Calculations on an In atom (bonded to 5 O; to 4 O without the defect; 3.87 Å from the defect) at interstitial H (charge -1; as a hydroxyl; nearest metals Zn at 2.5 Å, In at 2.5 Å, In at 2.6 Å, Zn at 2.6 Å and In at 3.6 Å) in a-InGaZnO4 at a low density of 5.24 g/cm³ with HSE06 on r²SCAN geometries (remark: such values missed their lab check, which had only other elements; a learned potential made the glass; metals trap two of the electrons, and in HSE06 such forms are almost never as stable as charge +1; includes a lasting rearrangement of the glass) yield a quadrupole coupling C_Q of ¹¹⁵In of -188 MHz.
With r2SCAN meta-GGA, we obtain for an In atom (neighbours O at 2.08, 2.14, 2.26 and 2.26 Å; H at 1.76 Å; nearest metal In at 3.26 Å; 1.76 Å from the defect) at interstitial H (charge -1; as H on metal; nearest metals In at 1.8 Å, In at 2.1 Å, Ga at 2.9 Å, In at 3.6 Å and In at 3.7 Å) in amorphous InGaZnO_x (In/Ga/Zn molar ratio 10/1/1) (remark: such values missed their lab check, which had only other elements; a learned potential made the glass; usually not the lowest form at this charge) a quadrupole coupling C_Q of ¹¹⁵In of -384 MHz and a field-gradient asymmetry η of 0.63.
With LAK on r²SCAN geometries, we obtain for an In atom (bonded to 6 O; 3.70 Å from the defect) at an O vacancy (charge 0; the missing O was bonded to 3 In and 1 Ga; nearest metals Ga at 1.6 Å, In at 1.9 Å, In at 2.4 Å, In at 2.5 Å and In at 3.7 Å) in amorphous In-Ga-O with In:Ga = 3:1 (remark: such values missed their lab check, which had only other elements; a learned potential made the glass) a quadrupole coupling C_Q of ¹¹⁵In of 109 MHz.
With r²SCAN with semicore states, we obtain for an In atom (bonded to 6 O at 2.10 to 2.31 Å) in amorphous InGaZnO_x (In/Ga/Zn molar ratio 2/1/1) (non-defective cell, melt-quench realization 6) (remark: such values missed their lab check, which had only other elements; a learned potential made the glass) a quadrupole coupling C_Q of ¹¹⁵In of 144 MHz.